HSE03 gives As2Co2Lu in I4/mmm a D(E) averaged from about 0.2 eV below to about 0.2 eV above EF of 0.247 states/eV per atom, an electron spin polarization in an energy window around EF of -1.59 % and a maximum local spin moment of 1.122 Bohr magnetons.